Simulation summary

According to PET-OMat-S (machine-learned potential), Ti₄TaC₅ in R3̄m has a bulk modulus of 258 GPa.